Q: What does optB88-vdW//rev-vdW-DF2 give for the bond-breaking step that turns adsorbed SiH2 into adsorbed SiH plus hydrogen adatom on Co/Si-terminated CoSi2(110) (remark: not checked against measurements)?
A: The reaction energy E_rxn, non-interacting separate adsorbates is -0.28 eV.

Q: What does optB88-vdW//rev-vdW-DF2 give for SiBrCl* dissociation to SiBr* and Cl* on Mo/Si-terminated t-MoSi2(110) (remark: not checked against measurements)?
A: The reaction energy E_rxn, non-interacting separate adsorbates is -0.34 eV.